Q: What does RPBE//rev-vdW-DF2 give for AlH(CH3)2 adsorbed on Al/Ir-terminated IrAl(110) precovered with 7.8 CH3 per nm² (1.02 nm² cell) (remark: the same calculation in rev-vdW-DF2 missed its lab check on clean surfaces; an adsorbed state may be short-lived)?
A: The adsorption energy (negative if bound) is 0.18 eV.

Task: estimate the RPBE-D3//r2SCAN+rVV10 result for octafluorocyclobutane adsorbed on bare wurtzite ZnO(10-10) (associative (non-dissociative) adsorption at 0.75 nm⁻²) (remark: not checked against measurements).
Answer: adsorption energy (negative if bound) -0.34 eV

Task: estimate the HSE06-D3//r2SCAN+rVV10 result for atomic N adsorbed on AlN(10-10), with one OH on each top Al and one H on each top N (at an adsorbate coverage of 1.08 per square nanometre) (remark: not checked against measurements; the surface is metastable, as it has a lower form; a bond of the surface opens).
Answer: adsorption energy (negative if bound) -1.77 eV and adsorption energy (against half a free N2 molecule) 3.14 eV

Task: estimate the rev-vdW-DF2 result for atomic I adsorbed on Co/Si-terminated CoSi(100) precovered with 1.9 (Cp) per nm² (1.56 nm² cell) (remark: this method missed its lab check on clean surfaces).
Answer: adsorption energy (negative if bound) -2.80 eV

Task: estimate the rev-vdW-DF2 result for Ir(EtCp)(CO)2 adsorbed on Ir(111) precovered with 7.4 O per nm² (lateral cell area: 1.61 nm²) (remark: this method missed its lab check on clean surfaces).
Answer: adsorption energy (negative if bound) -2.02 eV

Task: estimate the r2SCAN+rVV10 result for AlEt3 adsorbed on the adsorbate-free Cu(100) surface (associative (non-dissociative) adsorption at 0.99 nm⁻²) (remark: this method missed its lab check; counts from the monomer, though the vapour can be largely dimers).
Answer: adsorption energy (negative if bound) -1.79 eV

Task: estimate the r2SCAN+rVV10//rev-vdW-DF2 result for MoO2Br2 adsorbed on Si-terminated tetragonal MoSi2(112) precovered with 16.9 Si per nm² (1.24 nm² cell) (remark: the same calculation in rev-vdW-DF2 missed its lab check on clean surfaces; the surface itself rearranges; the layer rearranges into a lower form than its reference; the layer has a lower arrangement that the search missed).
Answer: adsorption energy (negative if bound) -3.00 eV

Q: What does RPBE//rev-vdW-DF2 give for H2 on Ru(10-15) precovered with C(CH2)3 (trimethylenemethane) at 3.0 per nm² (1.35 nm² cell, tmm: trimethylenemethane) (remark: the same calculation in rev-vdW-DF2 missed its lab check on clean surfaces; the search may have missed a lower arrangement of the layer)?
A: The adsorption energy (negative if bound) is 0.00 eV.

Task: estimate the rev-vdW-DF2 result for SiH3CH3 on the Si-terminated (110) surface of Mo3Si precovered with 11.1 C/nm² (lateral cell area: 1.35 nm²) (remark: this method missed its lab check on clean surfaces; the surface itself rearranges; the layer rearranges into a lower form than its reference; an adsorbed state may be short-lived; it may split as it lands; the layer has a lower arrangement that the search missed; may include a further rebuilding of the surface).
Answer: adsorption energy (negative if bound) -0.40 eV

Q: What does optB88-vdW//rev-vdW-DF2 give for IrF6 adsorbed on Si-terminated IrSi(011) (b < a < c) precovered with 5.1 F nm⁻² (lateral cell area: 1.57 nm²) (remark: the same calculation in rev-vdW-DF2 missed its lab check on clean surfaces; an adsorbed state may be short-lived)?
A: The adsorption energy (negative if bound) is -1.64 eV.

Task: estimate the r2SCAN+rVV10//rev-vdW-DF2 result for Rh(CH2CHCH2)3 adsorbed on CH2CHCH2-precovered Rh(111) with 1.9 CH2CHCH2 per nm² (lateral cell area: 1.57 nm²) (remark: the same calculation in rev-vdW-DF2 missed its lab check on clean surfaces; the slab's lower magnetic state isn't used).
Answer: adsorption energy (negative if bound) -1.96 eV

Q: What does ωB97M-V//r2SCAN+rVV10 give for SiF4 on freestanding 1L-WS2 (associative (non-dissociative) adsorption at 0.72 nm⁻²) (remark: not checked against measurements)?
A: The adsorption energy (negative if bound) is -0.27 eV.

Q: What does r2SCAN+rVV10//rev-vdW-DF2 give for ScCp3 adsorbed on Al/Sc-terminated Al3Sc(111) precovered with 6.9 CH3 per nm² (lateral cell area: 2.03 nm²) (remark: the same calculation in rev-vdW-DF2 missed its lab check on clean surfaces)?
A: The adsorption energy (negative if bound) is -0.63 eV.

Task: estimate the r2SCAN+rVV10//rev-vdW-DF2 result for AlH(CH3)2* on I-precovered Al-terminated γ-TiAl(110) (7.3 I per nm²) (lateral cell area: 1.37 nm²) (remark: the same calculation in rev-vdW-DF2 missed its lab check on clean surfaces; the surface itself rearranges; the layer rearranges into a lower form than its reference; an adsorbed state may be short-lived; the layer has a lower arrangement that the search missed; the search may have missed a lower arrangement of the layer; may include a further rebuilding of the surface; the slab's lower magnetic state isn't used).
Answer: adsorption energy (negative if bound) -1.14 eV

Q: What does HSE06-D3//r2SCAN+rVV10 give for Cl2 adsorption on clean Ia-3 In2O3(111) (associative (non-dissociative) adsorption at 0.56 nm⁻²) (remark: not checked against measurements; at best metastable, as a reacted form is lower in r2SCAN+rVV10)?
A: The adsorption energy (negative if bound) is -0.54 eV.

Task: estimate the optB88-vdW//rev-vdW-DF2 result for NH3 adsorbed on Mo(110) precovered with 2.3 acac per nm² (1.75 nm² cell, acac: acetylacetonate) (remark: the same calculation in rev-vdW-DF2 missed its lab check on clean surfaces; the layer has a lower arrangement that the search missed).
Answer: adsorption energy (negative if bound) -1.14 eV